First-principles data

ordered Hf0.25Ti0.75TaSi in Amm2; r2SCAN; volume 17 Å³ per atom
Fe3CoNi8 in Cmmm; HSE06; density of states within about 0.4 eV of the Fermi level 0.184 states/eV per atom; spin polarisation near the Fermi level 12.96 %; largest spin moment on one atom 3.435 μB
Pt3Se4 in R-3m, Cl substituting for Se (site 2 of 2), 1 in 16; r2SCAN+rVV10; substitution energy 0.0 eV
MoAgCl6 in R-3, Nb_Mo defect, 1-in-4 replacement; PBEsol; density of states within about 0.4 eV of the Fermi level 0.395 states/eV per atom; spin polarisation near the Fermi level 68.86 %; net spin moment of the cell 2.998 μB; largest spin moment on one atom 0.838 μB
CdHgZn2Te4 in Pmm2, neutral Zn vacancy, 32-atom cell, from the pure elements; r2SCAN+SOC (remark: doubtful: it includes the strain energy of another functional's geometry); formation energy 2.0 eV
GaAl2N2As in P3m1, Zn_Al defect (site 3 of 4), 1-in-16 replacement; r2SCAN+D4; density of states within about 0.4 eV of the Fermi level 0.070 states/eV per atom
Ir4Zn3Si in I4/mmm; optPBE-vdW; density of states within about 0.4 eV of the Fermi level 0.308 states/eV per atom
RbMgCrBr6 in P312, (11-20) surface, 13.3 Å thick film; PET-OMat-S (machine-learned potential); surface energy 0.2 J/m²
BeZnTe2 in P3m1, (11-20) surface, 8.2 Å thick film; HSE06; calculated band gap 2.9 eV
ZrTi2Co6P6 in Fmmm; r2SCAN; volume 12 Å³ per atom
Mg5Rh6Bi in C2/m, neutral Vac_Mg defect (site 1 of 3), 36 atoms/cell; vdW-DF-C09; density of states within about 0.4 eV of the Fermi level 0.504 states/eV per atom
MgSc4RuGa2 in R-3m; r2SCAN; lattice constant a 4.740 Å; lattice constant c 23.15 Å